Simulation summary

Calculations on tricarbonyl(trimethylenemethane)ruthenium adsorbed on a full inhibitor layer of butanoic acid (bound by nPrCOOH + OH* → C4H7O2* + H2O; 3.4 per nm²) on amorphous SiO2 with 4.1 OH per 100 Å² of surface (1.45 nm² cell, gas at 10 Pa) with transition-state theory on ωB97M-V//r2SCAN+rVV10 (remark: not checked against measurements; one patch of a glass that a learned potential made; the slab has a lower form; with estimated vibrations) yield a log10 of the equilibrium site occupancy (fraction of sites) by the intact molecule at 250 °C, neglecting reactions of -7.2.